Simulation summary

We ran PBEsol (partly with r²SCAN force constants) + T-matrix on Au replacing C in β-SiC (q = +3) (remark: not checked against measurements; the defect's scattering is probably a little low; a weak resonance can come from the cell's size; from a small supercell, whose images affect the defect strongly) and found that its frequency of resonant phonon scattering is 2.3 THz.